Simulation summary

When the complex formed by a substitutional zinc impurity at the aluminum site and a substitutional zirconium impurity at the aluminum site (ZnAl–ZrAl) in AlN (charge -1, spin 1/2, about Cs symmetry, nucleus: Al with 4 N at 1.87 to 1.88 Å, 2.95 Å from the atom with the most spin, mean of 2 alike) is calculated with PBEsol on HSE06 geometries (remark: the isotropic part lacks core polarization), the isotropic ²⁷Al hyperfine coupling a is 16.9 MHz and the axial ²⁷Al hyperfine coupling b (A∥ = a + 2b) is 0.72 MHz.

We ran PBEsol on HSE06 geometries on a substitutional tantalum impurity at the aluminum site (TaAl) in alpha-Al2O3 in R-3c, no. 167 (charge -1, spin 3/2, about C3 symmetry, nucleus: Al with 6 O at 1.84 to 2.01 Å, 3.51 Å from the atom with the most spin, mean of 3 alike) (remark: the isotropic part lacks core polarization) and found that its isotropic ²⁷Al hyperfine coupling a is 9.43 MHz and its axial ²⁷Al hyperfine coupling b (A∥ = a + 2b) is 0.69 MHz.